Simulation summary

When tetragonal AgCo₂ (I4/mmm) is calculated with DFT (PBEsol), the total magnetic moment per atom is 1.08 μ_B/atom.

When triclinic Sn₃ZrHf₂N₈ (P1) is calculated with DFT (PBEsol) (remark: doubtful), the formation enthalpy is -0.60 eV atom⁻¹.

When monoclinic Ti₃WSi₄ (Pm) (at 7.5 GPa) is calculated with r2SCAN meta-GGA, the density of states within about 0.2 eV of the Fermi energy is 0.495 states/eV per atom.

When trigonal WNbCN (P3m1) is calculated with DFT (PBE), the lattice parameter along the a axis is 2.963 Å, the lattice constant c is 17.22 Å, the theoretical density is 11.52 g cm⁻³, the mean nearest-neighbour distance is 2.194 Å, the minimum distance from N to its nearest neighbors is 2.161 Å and the maximum first-shell N–neighbour separation r_max is 2.329 Å.

We ran DFT (PBE) on monoclinic InSc₂Y₉N₁₂ (C2/m) (+1% uniaxial strain along [001]) and found that its lattice parameter along the a axis is 5.913 Å, its length of lattice vector b is 10.24 Å, its lattice constant c is 11.39 Å, its theoretical density is 5.734 g cm⁻³, its mean nearest-neighbour distance is 2.382 Å and its minimum distance from In to its nearest neighbors is 2.428 Å.

When orthorhombic Si₃GeSn₂ (Imm2) (+1.5% biaxial strain in the (001) plane, other dimensions held) is calculated with GFN1-xTB (tight binding), the ΔE vs. the undeformed cell is 5.473 meV/atom and the direction-averaged in-plane stress σip (positive for tension) is 2.212 GPa.

When monoclinic W₂Nb₂Se₇Te (Cm) (-3% biaxial strain in the (100) plane) is calculated with GFN1-xTB (tight binding), the computed bandgap energy is 0.00 eV.

We ran DFT (PBE) on Hf2N2S (P63/mmc) and found that its hole effective mass (harmonic mean over directions) is 0.436 m0, its modulus of rigidity (Hill average) is 76.05 GPa, its Young's modulus (Voigt–Reuss–Hill average) is 198.7 GPa, its elastic stiffness coefficient c11 is 284.4 GPa and its elastic stiffness coefficient c12 is 155.2 GPa.